Calculated properties

Calculations on the (010) surface of GaOCl [Pca21] with r2SCAN+rVV10 yield a surface energy per unit area of 0.09 J m-2.

Calculations on the (130) surface plane of GaIn2N3 [Pna2_1] with r2SCAN yield a surface energy per unit area of 1.54 J m-2.

With r2SCAN, we obtain for the (21-30) surface plane of Cu3LiO6Zr2 [P6_3/mcm] (remark: may be polar) a surface energy per unit area of 1.04 J m-2.

Calculations on the (10-14) surface plane of Hf16O48OsZn15 [R3] with r2SCAN yield a surface energy per unit area of 1.48 J m-2.

With r2SCAN, we obtain for the (01-13) surface plane of Pb2RaSe2Te [P-3m1] a surface energy per unit area of 0.27 J m-2.

With r2SCAN+rVV10, we obtain for the (100) surface plane of AlNb2V [Fm-3m] a surface energy per unit area of 2.38 J m-2.

With r2SCAN+U+rVV10, we obtain for the (100) surface plane of Li2MoO4 [Pnma] a surface energy per unit area of 0.37 J m-2.

Calculations on the (101) surface plane of GeNiZr4 [I422] (spin polarisation off) with PBEsol yield a surface energy per unit area of 1.90 J m-2.

Calculations on the (010) surface plane of C2TeY2 [Cmcm] with r2SCAN+rVV10 yield a surface energy per unit area of 1.19 J m-2.

With r2SCAN, we obtain for the (001) surface plane of AsGeMn4 [P4mm] a surface energy per unit area of 0.89 J m-2.

With r2SCAN, we obtain for the (221) surface plane of Cu2MgY2 [P4/mbm] a surface energy per unit area of 1.23 J m-2.

With r2SCAN, we obtain for the (20-1) surface of Cu7ZnTa7TcN16 [C2/m] (remark: may be polar) a surface energy per unit area of 1.10 J m-2.

With r2SCAN+rVV10, we obtain for the (0001) surface plane of Be17W2 [R-3m] a surface energy per unit area of 2.54 J m-2.

With r2SCAN+rVV10, we obtain for the (10-11) surface of UN [R-3m] a surface energy per unit area of 2.36 J m-2.

With r2SCAN+rVV10, we obtain for the (110) surface plane of F6In2Si [Fm-3m] a surface energy per unit area of 0.19 J m-2.

Calculations on the (100) surface plane of HfO12Ru2Ta3 [Cmm2] with r2SCAN yield a surface energy per unit area of 1.11 J m-2.

Calculations on the (10-14) surface plane of Cu2HfNi3 [R3m] (spin polarisation off) with r2SCAN yield a surface energy per unit area of 2.30 J m-2.

With r2SCAN, we obtain for the (21-31) surface plane of LaNi2Ru3 [P6/mmm] a surface energy per unit area of 2.00 J m-2.

Calculations on the (111) surface plane of Be2CuGaTe4 [I-42m] with r2SCAN+rVV10 (remark: may be polar) yield a surface energy per unit area of 0.67 J m-2.

Calculations on the (100) surface of Li2WO4 [Fd-3m] with r2SCAN (remark: may be polar) yield a surface energy per unit area of 2.79 J m-2.

With r2SCAN, we obtain for the (10-11) surface plane of NOTi6 [P-31c] a surface energy per unit area of 2.43 J m-2.

Calculations on the (103) surface plane of Cu2Se2Tl [I4/mmm] with r2SCAN yield a surface energy per unit area of 0.29 J m-2.

With r2SCAN, we obtain for the (0001) surface plane of HLi11N4 [P6_3mc] a surface energy per unit area of 0.62 J m-2.

Calculations on the (2-1-13) surface of SrLaGaTiO6 [R3] with r2SCAN yield a surface energy per unit area of 1.25 J m-2.